Simulation summary

## Hf(OMe)4 adsorbed on bare TiN(100), coverage 0.86 per nm², intact
r2SCAN+rVV10 results
shortest bond from adsorbate O to surface Ti: 2.21 Å
shortest bond from adsorbate Hf to surface N: 1.98 Å
largest change in Hf-O bond length on adsorption: 0.148 Å
largest change in C-O bond length on adsorption: 0.019 Å

## EtCOOH adsorbed on bare anatase TiO2(101), 0.86 intact molecules per nm²
r2SCAN+rVV10 results
shortest bond from adsorbate O to surface Ti: 2.09 Å
shortest hydrogen bond (O-H···O, from the adsorbate's H to the acceptor): 1.58 Å
largest change in C-O bond length on adsorption: -0.058 Å
largest change in O-H bond length on adsorption: 0.046 Å